When thermal ALD of Mo on Mo(111) using MoF6 and H2O (doses: 10 Pa for 2 s then 100 Pa for 10 s, with 5 s purges) is calculated with a mean-field microkinetic model on optB88-vdW//rev-vdW-DF2 (worse than guessing on published processes) (remark: this model missed its lab check; saturation is unsure, as dense layers rebuild the surface; no growth of Mo, with solid MoO2 favoured; that may be false, as this functional puts deposition too far uphill), the net per-cycle Mo growth at 100 °C is 0.00 atoms/nm², the net per-cycle Mo growth at 200 °C is 0.00 atoms/nm², the net per-cycle Mo growth at 300 °C is 0.00 atoms/nm² and the net per-cycle Mo growth at 400 °C is 0.00 atoms/nm².
We ran a mean-field microkinetic model on r2SCAN+rVV10//rev-vdW-DF2 (worse than guessing on published processes) on MoSi2 growth on Si-terminated h-MoSi2(10-11) by thermal ALD with sequential MoBr4 and SiH3CH3 pulses (doses: 10 Pa for 2 s then 100 Pa for 10 s, with 5 s purges) (remark: this model missed its lab check; growth from the precursor alone may be false; some by-products' volatility is assumed; saturation is unsure, as dense layers rebuild the surface; self-limited growth, with solid C favoured; the amount may depend on the film's assumed reach; the outcome rests on a by-product's vapour pressure, which is very unsure) and found that its net per-cycle Mo growth at 400 °C is 5.5 atoms/nm² and its net per-cycle Si growth at 400 °C is 11 atoms/nm².